binary-encounter-Bethe (BEB) theory on Hartree-Fock orbitals with an ωB97M-V threshold gives gaseous ZnCl2(NCMe) (name: (acetonitrile)dichlorozinc) (remark: not checked against measurements) a maximum total ionisation cross section by electron impact of 14.9 Å² and a position of the maximum in the electron ionisation cross-section of 76 eV.
r2SCAN+rVV10 gives antipolar HfO2, orthorhombic, SG 61 (Pbca) (clamped to the polar phase's (001) plane at +1% biaxial strain, in its own lowest orientation) (remark: not checked against measurements) an energy referenced to the polar Pca21 film of -22.5 meV per formula unit.
rev-vdW-DF2 gives the reaction CN* → C* + N* on Mo/Si-terminated tetragonal MoSi2(110) a carbon-nitrogen distance in the activated complex (bond being broken) of 2.00 Å, a TS imaginary mode frequency with a frozen slab (absolute value) of 447 cm-1, a net Bader charge on the adsorbate in the activated complex of -2.54 e and a change in forward activation energy on including zero-point energy of -0.04 eV.
scalar-relativistic CCSD(T) predicts that an isolated pair of neutral Ba and Lu atoms (lowest electronic state found, relative to the separate atoms) (remark: not checked against measurements) has an interaction potential at an internuclear distance of 2.2 Å of 3.683 eV, an interaction potential at an internuclear distance of 2.4 Å of 1.728 eV and an interaction potential at an internuclear distance of 2.6 Å of 0.931 eV.
RPBE gives the coincidence interface of RuAl(110) with N-terminated TiN(111) (matched at 13:21 surface cells, rotated by 11.3°, TiN strained by 1.7% and -1.2%) (remark: the same calculation in r2SCAN missed its lab check; an idealized interface) a work of adhesion per unit area of 1.91 J/m2.
r2SCAN-D4//ωB97X-D3(BJ) predicts that the polar dissociation of an isolated Si(SiH3)Cl molecule to Si(SiH3)⁺ and Cl⁻ by electron impact (remark: not checked against measurements) has a thermochemical reaction threshold ΔE(0 K) of 8.59 eV.
rev-vdW-DF2 predicts that clean NiAl(110) with adsorbed AsH3 (coverage 1.08 per nm², reacted: split into AsH (on Al and Ni) and 2 × H (on Ni), 2 As-H bonds opened) (remark: the same calculation in r2SCAN+rVV10 missed its lab check; other products may be lower) has an energy change on reactive adsorption of the gas-phase molecule (negative if exothermic) of -1.77 eV.
r2SCAN+rVV10 gives a surface Cu atom (bonded to 9 Cu, and to Zr of the adsorbate; 0.3 Å below the adsorbate-free surface's top heavy atom) beside intact adsorbed ZrBr4 on adsorbate-free Cu (111) facet (coverage 1.14 per nm²) a shortest Cu–Cu bond length of 2.36 Å, a maximum Cu–Cu bond length of 2.54 Å and a copper–zirconium bond distance to the adsorbate of 2.42 Å.
r2SCAN meta-GGA predicts that Ga at the In position adjacent to F at the O position (Ga_In–F_O) in bixbyite In2O3 (charge +1, on the In site with 6 O at 2.13 to 2.23 Å, atom: O with 1 Ga at 2.00 Å and 3 In at 2.22 to 2.30 Å, 2.0 Å from the defect) has a ground-state Bader charge of O of -1.28 e and a defect-induced change in the Bader charge on oxygen of 0.01 e.
optB88-vdW//rev-vdW-DF2 predicts that cyclo[C(C)CHCHCHCH] adsorbed on Ni-terminated δ-Ni2Si(100) (axes b < a < c) (remark: the same calculation in rev-vdW-DF2 missed its lab check) has a formation energy w.r.t. CH4(g) + H2(g) of 7.08 eV.
r2SCAN+rVV10 predicts that the reaction Si-N + NH3 → Si-NH2 + H-N of one molecule with one Si-N bond in Hf2Si2O5N2 in non-crystalline form (at one 1.72 Å bond picked as typical, with the attacked Si bonded to 2 O and 2 N, and the leaving N to 3 Si at angles of 109° and 128° to the bond) (remark: barely checked against measurements; a learned potential made the glass; other bonds change too; probably about 0.2 eV too low, to judge by coupled cluster on molecules; the search is unsure in glasses with a metal; the attacked bond doesn't fully break) has a transition-state energy relative to the gas-phase molecule and pristine glass of 2.10 eV and a ΔE‡ relative to the molecule's lowest minimum beside the bond of 1.84 eV.
ωB97X-D3(BJ) predicts that the protolytic elimination of HCl from CuCl + H2O2 to form Cu(OOH) in the gas phase has a Cu–Cl interatomic distance for the bond that reacts in the first reactant of 2.08 Å, a BO_Mayer(Cu–Cl) of the reacting bond in reactant 1 of 0.94, a Hirshfeld charge of Cu in the first reactant of 0.42 e, a H–O bond length (reacting bond, second reactant) of 0.97 Å and a Mayer bond index for the H-O bond that reacts in the second reactant of 0.98.
PBE0-D3(BJ)//ωB97X-D3(BJ) predicts that the gas-phase dissociation Si(NEt2)(OMe)3 → Si(OMe)3 + NEt2 (remark: not checked against measurements) has an energy required to break the bond at T = 0 K of 4.12 eV.
r2SCAN+rVV10 predicts that a B atom (bonded to 4 H and B, and to Ti of the surface) of intact adsorbed B2H6 on bare C54-TiSi2(001) (coverage 0.64 per nm²) (remark: the thin slab distorts; the surface is metastable, as it has a lower form; at best metastable, as a reacted form is lower) has a shortest B-H bond distance of 1.21 Å, a longest B–H bond of 1.33 Å, a B-B bond distance of 1.74 Å, a B(adsorbate)-Ti(surface) bond distance of 2.37 Å and a perpendicular height above the outermost heavy atom of the adsorbate-free substrate of 2.3 Å.
r2SCAN meta-GGA predicts that polar orthorhombic (Pca21) Hf0.5Zr0.5O2 with La on 6.25% of the cation sites and compensating vacancies on 1.56% of the O sites ((111) film at +3% biaxial strain, one quasi-random Hf15Zr15La2O63 cell, uniform polarization reversal with oxygen crossing the cation planes, through Pbcm) (remark: not checked against measurements) has a ΔE_sw (switching barrier) of 169.6 meV per formula unit, a total energy change on polarization reversal with the dopant configuration frozen of 3.1 meV per formula unit and a P_s along c (ΔP/2) of 79.6 μC/cm².
rev-vdW-DF2//r2SCAN+rVV10 predicts that the reaction MoO2Cl2 → MoO2Cl* + Cl* (opening one of the surface's Si-Si bonds) on Si(100)-(2×1), with one H on each dimer atom (1.18 nm² cell) (remark: r2SCAN+rVV10 missed its lab check on barriers; a lower path may exist; a spin crossing wasn't calculated; other bonds change too) has a TS energy relative to separated reactants of 0.80 eV and a largest E_a from a path minimum of 1.38 eV.
ωB97M-V/SMD//B3LYP-D4 with no outer waters predicts that aqueous [CrO2F2(OH)]⁻ (trigonal bipyramidal, singlet) has a Cr charge in Knizia's intrinsic atomic orbital scheme of 1.56 e, a mean IAO charge of the coordinated fluorine atoms of -0.60 e, an IAO charge on the hydroxide ligand of -0.45 e, an average IAO charge per oxo ligand of -0.45 e and an IAO charge on the most positive H of 0.395 e.
r2SCAN+rVV10//rev-vdW-DF2 predicts that the reaction Ni(cyclo[CCHCHCHCH])(NO)* → Ni(NO)* + cyclo[CCHCHCHCH]* on Ni/Si-terminated NiSi(111) (remark: the same calculation in rev-vdW-DF2 missed its lab check) has an activation energy from the adsorbed reactant of 1.56 eV.
RPBE on r2SCAN+rVV10 geometries predicts that one Zn atom on free-standing monolayer GaSe with one Se vacancy in the upper face (remark: the same calculation in r2SCAN+rVV10 missed its lab check; may not be converged) has a transition-state energy for penetration relative to the free atom of 1.39 eV and an E_TS for penetration vs. adatom on the pristine sheet of 1.27 eV.
detailed balance with unit sticking on r2SCAN+rVV10//rev-vdW-DF2 predicts that C2H6(ads) on Mo(321) (remark: the same calculation in rev-vdW-DF2 missed its lab check on binding energies) has a log₁₀ of the desorption rate coefficient in s⁻¹ at 200 °C of 9.6, a log₁₀ of the desorption rate coefficient in s⁻¹ at 300 °C of 10.5 and a log₁₀ of the desorption rate coefficient in s⁻¹ at 400 °C of 11.0.
ωB97X-D3(BJ) predicts that gaseous Si(nPr)Cl3 (name: trichloro(propyl)silane) has a distance from the silicon centre to a ligand carbon atom of 1.843 Å, a distance from the silicon centre to a ligand chlorine atom of 2.037 Å, an angle C-Si-Cl of 111 deg and a θ_Cl-Si-Cl of 108 deg.
scalar-relativistic CCSD(T) gives a neutral Co atom interacting with a neutral Cs atom in vacuum (lowest electronic state found, relative to the separate atoms) (remark: not checked against measurements) an interaction potential at an internuclear distance of 1 Å of 153.9 eV, an interaction potential at an internuclear distance of 1.1 Å of 95.41 eV, an interaction potential at an internuclear distance of 1.2 Å of 60.09 eV, an interaction potential at an internuclear distance of 1.3 Å of 38.16 eV, an interaction potential at an internuclear distance of 1.4 Å of 24.27 eV and an interaction potential at an internuclear distance of 1.5 Å of 15.37 eV.
DLPNO-CCSD(T)/CBS//B3LYP-D4 plus ωB97M-V/SMD solvation gives aqueous Si-Ge scission with HF2⁻ as the etching species (SiH(OH)2-GeH3 cluster for SiGe) (3 further explicit waters, etchant at 1 mol/L, associative path) (remark: this method missed its lab check; ωB97M-V's barriers for Ge and SiGe are far above those from measured etch rates) a ΔG‡ at 25 °C (maximum rise in G from the reactants or any prior minimum) of 53.5 kJ/mol and a log10 k (Eyring, per bond, k in s⁻¹, 25 °C, 1 M etchant) of 3.4.
DD-PBE0 on HSE06 geometries predicts that O on N's site next to a vacancy of Al in wurtzite AlN in P63mc (charge 0, spin 1, about Cs symmetry, nucleus: N with 3 Al at 1.87 to 1.88 Å, with the most spin, mean of 2 alike) has an a_iso(¹⁴N) of 14.5 MHz, a ¹⁴N dipolar HFCC A_dip (A∥ = A_iso + 2A_dip) of 17.4 MHz, an e²Qq/h (¹⁴N) of 5.11 MHz and a Voronoi atomic spin population ρ of 0.764 electrons.